- Ti<sub>5</sub>RhPd<sub>4</sub> [P4/mmm, no. 123]: r2SCAN meta-GGA bulk modulus K 171 GPa